formula & space group & case & functional & K$_{0}$ [GPa] \\
\hline
Pt$_{3}$Ni$_{3}$Mo$_{2}$ & R-3m, no. 166 & 1/1 SL & SevenNet-l3i5 (machine-learned potential) & 238 \\
GaAuCuLaGe & P-4m2, no. 115 & 2/2 SL & PET-MAD-S 1.6 (machine-learned potential) & 90 \\
RuNb$_{5}$Si$_{2}$ & P-4m2, no. 115 & - & MACE-MPA-0 (machine-learned potential) & 207 \\
Al$_{2}$NbTi & P4/mmm, no. 123 & 1/1 SL & BLYP & 117 \\